Calculated properties

[r²SCAN+rVV10] t-HfO2(001) on rhombohedral NaLuS2(10-14): work of separation (WoS) = 0.673 J/m2, shortest distance across the interface = 2.23 Å, interface dipole (ID) = 0.406 eV
[r²SCAN+rVV10] Fm-3m Ag(100) on Fddd Sc2Se3(111) (remark: this method failed a lab check: work of separation): work of separation (WoS) = 0.818 J/m2
[r²SCAN+rVV10] cubic ZnS(110) on trigonal Mg3Nb6O11(11-20): work of separation (WoS) = 1.00 J/m2, shortest distance across the interface = 1.97 Å, interface dipole (ID) = 1.60 eV
[r²SCAN+rVV10] bct In(110) on orthorhombic Pd3B(010), fit 4: work of separation (WoS) = 2.82 J/m2, shortest distance across the interface = 2.68 Å, ΔΦ (In relative to Pd3B) = -0.273 eV
[r²SCAN+rVV10] cubic CaS(100) on tetragonal AlGaAs2(001) [zincblende (100)]: work of separation (WoS) = 0.775 J/m2, shortest distance across the interface = 2.50 Å, interface dipole (ID) = -1.48 eV
[r²SCAN+rVV10] cuprite Cu2O(110) on cubic LuNiSb(110): work of separation (WoS) = 2.45 J/m2, shortest distance across the interface = 2.11 Å, interface dipole (ID) = -0.142 eV
[r²SCAN+rVV10] P-6m2 GaSe(0001) on Pa-3 SrN2O6(111): work of separation (WoS) = 0.168 J/m2, shortest distance across the interface = 3.20 Å, interface dipole (ID) = -0.0694 eV
[r²SCAN+rVV10] Pm-3m LiTl(111) on I4/mcm Ta2Ni(110): work of separation (WoS) = 3.05 J/m2, shortest distance across the interface = 2.87 Å, ΔΦ (LiTl relative to Ta2Ni) = -0.153 eV